## MgHgBr4 [P-4m2]
PBE+D3 results
calculated band gap: 2.21 eV

## GeSi2O6 [C2], +1.6% biaxial strain in the (001) plane
PBEsol results
calculated band gap: 4.39 eV

## PbGeO2 [Cm]
HSE06@PBE results
calculated band gap: 2.34 eV

## PbSn9 [C2], at 2 GPa
r2SCAN results
calculated band gap: 0.00 eV